{"formula": "α-quartz SiO2", "sg": "P3221", "case": "P on Si's site next to interstitial H, charge +1, spin 1/2, about C1 symmetry, nucleus: H with 1 O at 0.96 Å, part of the defect, 3.22 Å from the atom with the most spin", "xc": "HSE", "remark": "this charge is never the stable one", "principal ¹H hyperfine value (smallest in size) [MHz]": -1.14, "principal ¹H hyperfine value (middle in size) [MHz]": -1.52, "principal ¹H hyperfine value (largest in size) [MHz]": 2.61}
{"formula": "monoclinic HfO2", "sg": "P21/c", "case": "Mg on Hf's site next to interstitial H, charge 0, spin 1/2, about C1 symmetry, nucleus: H with 1 O at 0.99 Å, 1 Mg at 2.09 Å and 1 Hf at 2.48 Å, part of the defect, 2.93 Å from the atom with the most spin", "xc": "HSE", "remark": "this charge is never the stable one", "principal ¹H hyperfine value (smallest in size) [MHz]": -1.75, "principal ¹H hyperfine value (middle in size) [MHz]": -3.99, "principal ¹H hyperfine value (largest in size) [MHz]": 4.41}
{"formula": "α-quartz GeO2", "sg": "P3121", "case": "interstitial H, charge 0, spin 1/2, about C1 symmetry, nucleus: H with 1 O at 0.98 Å, part of the defect, 2.82 Å from the atom with the most spin", "xc": "HSE", "remark": "this charge is never the stable one", "principal ¹H hyperfine value (smallest in size) [MHz]": 12.4, "principal ¹H hyperfine value (middle in size) [MHz]": 18.6, "principal ¹H hyperfine value (largest in size) [MHz]": 30.5}
{"formula": "β-Si3N4", "sg": "P63/m", "case": "Ti on Si's site next to interstitial H, charge 0, spin 1/2, about Cs symmetry, nucleus: H with 1 N at 1.03 Å and 1 Ti at 2.32 Å, part of the defect, 2.32 Å from the atom with the most spin", "xc": "HSE", "principal ¹H hyperfine value (smallest in size) [MHz]": -0.33, "principal ¹H hyperfine value (middle in size) [MHz]": -2.52, "principal ¹H hyperfine value (largest in size) [MHz]": 16.6}